an extra In atom in organosilicate glass (SiCOH) with two methyl groups to three Si (charge +2, Fermi level at mid-gap, mean over cells' lowest sites) was studied in r²SCAN (remark: not checked against measurements; the glass is a bond-switching model), where its solution energy relative to bulk In equals 4.48 eV and its incorporation energy relative to an isolated In atom equals 2.08 eV.
Within PBE0-D3(BJ) on r²SCAN+rVV10 geometries, one triplet O2 molecule in hydrogenated amorphous silicon carbonitride (SiCN:H) with 21% H (modelled as Si46N32C26H28) (at one cell's lowest site, centred 2.13 Å from the nearest atom of the undisturbed glass, closest contact O to H 2.39 Å) (remark: not checked against measurements; the glass is a bond-switching model; bonds of the glass change; the search can miss sites where the gas takes an electron or reacts; for the intact gas, which may also react with the glass) is found to have an insertion energy (from the gas phase, negative when bound) of -0.13 eV.
interstitial Ru in amorphous Al3O3N (charge +3, Fermi level at mid-gap, mean over cells' lowest sites) was studied in r²SCAN+rVV10 on r²SCAN geometries (remark: not checked against measurements; a learned potential made the glass), where its solution energy relative to bulk Ru equals 4.90 eV and its incorporation energy relative to an isolated Ru atom equals -1.77 eV.
an extra Be atom in amorphous Ti42C17N41 (relaxed from the largest voids, mean over sites) was studied in RPBE on r²SCAN geometries (remark: not checked against measurements; a learned potential made the glass), where its solution energy relative to bulk Be equals -0.41 eV.
Within r²SCAN, an extra copper atom in porous organosilicate glass (SiCOH) with a 2:3 methyl-to-Si ratio (charge +2, Fermi level at mid-gap, mean over cells' lowest sites) (remark: not checked against measurements; the glass is a bond-switching model) is found to have a solution energy relative to bulk Cu of 5.78 eV and an incorporation energy relative to an isolated Cu atom of 1.88 eV.
One NO molecule in amorphous SiO2 (at one cell's lowest site, centred 3.02 Å from the nearest atom of the undisturbed glass, closest contact N to O 2.86 Å) was studied in rev-vdW-DF2 on r²SCAN+rVV10 geometries (remark: not checked against measurements; a learned potential made the glass; the search can miss sites where the gas takes an electron or reacts), where its insertion energy (from the gas phase, negative when bound) equals -0.29 eV.
Within PBEsol on r²SCAN geometries, interstitial P in amorphous Ta36Si14N50 (relaxed from the largest voids, mean over sites) (remark: not checked against measurements; a learned potential made the glass; the glass settled further at some sites) is found to have a solution energy relative to bulk P of 0.04 eV.
One H2 molecule in vitreous Si2N2O (at one cell's lowest site, centred 2.7 Å from the nearest atom of the undisturbed glass, closest contact H to N 2.36 Å) was studied in PBE0-D3(BJ) on r²SCAN+rVV10 geometries (remark: not checked against measurements; a learned potential made the glass), where its insertion energy (from the gas phase, negative when bound) equals -0.12 eV.
Within PBEsol on r²SCAN geometries, Li on W's site in WSi2 [I4/mmm] (remark: not checked against measurements; may not be converged with the cell's size) is found to have a solution energy of Li relative to bulk Li and bulk W of 2.16 eV.
One CO molecule in a-SiO2 with OH:Si = 1:6 (Si36O75H6 cell) (at one cell's lowest site, centred 2.81 Å from the nearest atom of the undisturbed glass, closest contact C to H 2.15 Å) was studied in r²SCAN on r²SCAN+rVV10 geometries (remark: not checked against measurements; the glass is a bond-switching model), where its insertion energy (from the gas phase, negative when bound) equals -0.11 eV.
Within PBEsol on r²SCAN geometries, a ruthenium-on-tungsten substitution (RuW) in tungsten mononitride [Pm-3m] (remark: not checked against measurements) is found to have a solution energy of Ru relative to bulk Ru and bulk W of 1.45 eV.
Within r²SCAN on r²SCAN+rVV10 geometries, one NO molecule in amorphous Si36N22C28H54 (SiCN:H, [H] = 39 at.%) (at one cell's lowest site, centred 2.8 Å from the nearest atom of the undisturbed glass, closest contact N to H 2.51 Å) (remark: not checked against measurements; the glass is a bond-switching model; the search can miss sites where the gas takes an electron or reacts) is found to have an insertion energy (from the gas phase, negative when bound) of -0.14 eV.